| Formula | System | Theory | Remark | Result |
|---|---|---|---|---|
| amorphous HfAl2O5 | reaction Hf-O + H2O → Hf-OH + H-O of one molecule with one Hf-O bond, at one 2.23 Å bond picked as typical, with the attacked Hf bonded to 5 O, and the leaving O to 1 Al and 2 Hf at angles of 100° and 140° to the bond, in the product | r2SCAN+rVV10 | a learned potential made the glass; other bonds change too; the molecule falls apart with no barrier | d(Hf–O) between the attacked and leaving atoms 3.52 angstrom; Hf–O distance (attacked atom to the molecule's O) 2.04 angstrom; interatomic distance between the reacting molecule's O and the migrating H 1.58 angstrom; O(leaving)–H(transferred) distance 0.99 angstrom |
| amorphous HfO2 | reaction Hf-O + H2 → Hf-H + H-O of one molecule with one Hf-O bond, at one 2.17 Å bond picked as typical, with the attacked Hf bonded to 7 O, and the leaving O to 4 Hf at angles of 101°, 106° and 130° to the bond, at the transition state | r2SCAN+rVV10 | a learned potential made the glass; the attacked bond doesn't fully break | d(Hf–O) between the attacked and leaving atoms 2.15 angstrom; distance of the molecule's attacking hydrogen atom from the attacked hafnium atom 1.92 angstrom; internuclear distance r between the attacking and transferred H atoms of the molecule 1.54 angstrom; O(leaving)–H(transferred) distance 1.01 angstrom |
| a-HfSiO4 | reaction Hf-O + NH3 → Hf-NH2 + H-O of one molecule with one Hf-O bond, at one 2.11 Å bond picked as typical, with the attacked Hf bonded to 6 O, and the leaving O to 1 Si and 2 Hf at angles of 92° and 135° to the bond, in the product | r2SCAN+rVV10 | a learned potential made the glass; other bonds change too; the attacked bond doesn't fully break | d(Hf–O) between the attacked and leaving atoms 2.38 angstrom; Hf–N distance (attacked atom to the molecule's N) 2.22 angstrom; interatomic distance between the reacting molecule's N and the migrating H 2.12 angstrom; O(leaving)–H(transferred) distance 0.97 angstrom |